Simulation summary

When the aqueous cleavage of the Si-O bond of Si(OSiH3)(OH)2-OSiH3 (a cluster model of SiO2) by H3PO4 (3 further explicit waters, etchant at 1 mol/L, associative path) is calculated with ωB97M-V/SMD//B3LYP-D4 (remark: this method missed its lab check), the electronic energy of the pre-reaction complex with respect to the separated reactants is -54.2 kJ mol⁻¹, the E_elec rel. to isolated reactants (TS1, Si-O formation/H transfer) is -23.3 kJ mol⁻¹, the relative electronic energy of the first intermediate (adduct, separated reactants = 0) is -28.7 kJ mol⁻¹, the electronic energy of the hydrogen-transfer transition state (TS2) referenced to the infinitely separated reactants is -7.1 kJ mol⁻¹, the electronic energy of the adduct intermediate IM2 with respect to the separated reactants is -13.0 kJ mol⁻¹ and the electronic energy of TS3 (Si-O bond cleavage) relative to the separated reactants is -9.6 kJ mol⁻¹. We ran r²SCAN+rVV10 on rock-salt Al0.75Sc0.25N with 18.8% Ge substitution and 6.25% compensating cation vacancies (both per cation site) (stress-free, one quasi-random Al24Sc12Ge9N48 cell) and found that its Bader charge of Al (average) is 2.52 e, its Bader charge of Sc (average) is 1.91 e, its Bader charge of Ge (average) is 2.09 e and its Bader charge of N (average) is -2.13 e.